| formula | space group | case | method | remark | result |
|---|---|---|---|---|---|
| Pb₂FeTaO₆ | P4/mmm, #123 | (001)-plane biaxial strain: +0.8% | DFT (r2SCAN) | not the ground state; doubtful | total energy per atom referenced to zero strain 1.700 meV per atom; average in-plane stress (tensile positive) 2.732 GPa |
| ordered Sr₀.₅Ca₀.₅O | P6̄m2, #187 | [11̄00] axis strained uniaxially by +1% | PET-OMAD-S+D3(BJ) (machine-learned potential) | - | total energy per atom referenced to zero strain 0.658 meV per atom; stress along the uniaxial loading direction (positive for tension) 1.497 GPa |
| Bi₅SbTe₉ | - | freestanding sheet, isotropic in-plane strain of -0.5% | DFT (PBEsol) | - | total energy per atom referenced to zero strain 0.384 meV per atom; mean in-plane 2D stress (positive = tensile) -0.367 N/m |
| ordered Zn₂Ge₀.₅Si₀.₅O₄ | I4̄, #82 | [001] axis strained uniaxially by -0.75% | SevenNet-l3i5+D3(BJ) (machine-learned potential) | - | total energy per atom referenced to zero strain 0.162 meV per atom; stress along the uniaxial loading direction (positive for tension) -0.561 GPa |
| SnPbGe₂ | Pmm2, #25 | (100)-plane biaxial strain: -2.4% | DFT (PBEsol) | doubtful | total energy per atom referenced to zero strain 7.630 meV per atom |
| orthorhombic perovskite MgGeO₃ | - | (001)-plane biaxial strain: -0.5% | DFT (PBEsol) | - | total energy per atom referenced to zero strain 0.734 meV per atom; average in-plane stress (tensile positive) -2.145 GPa |
| GeSiN2O | Cm | +1% biaxial strain in the (001) plane | DFT (PBEsol) | - | total energy per atom referenced to zero strain 2.100 meV per atom; average in-plane stress (tensile positive) 2.886 GPa |
| Mg₂TiGeO₆ | R3, #146 | (0001)-plane biaxial strain: +1.6% | MACE-MPA-0 (machine-learned potential) | - | total energy per atom referenced to zero strain 6.405 meV per atom; average in-plane stress (tensile positive) 6.107 GPa |